Q: What does PBE+D3(BJ) give for the In<sub>i</sub><sup>0</sup> defect in Cd<sub>2</sub>GaIn<sub>3</sub>O<sub>8</sub> in R-3m, rhombohedral (28-atom supercell)?
A: The calculated widest gap near the Fermi level is 0.277 eV and the calculated gap between filled and empty levels is 0.000 eV.